When AlCl3 adsorbed on a full inhibitor layer of aniline (bound by aniline → C6H6N* + ½ H2; 5.4 per nm²), less one molecule per cell, on bare Cu(111) surface (cell footprint 1.48 nm²) is calculated with r²SCAN+rVV10 (remark: it binds more strongly between the inhibitors), the minimum Al(molecule)–C(inhibitor) distance is 2.20 Å, the height of the precursor Al atom above the topmost heavy atom of the undisturbed layer is 1.6 Å and the Bader net charge of the adsorbate is -0.05 e.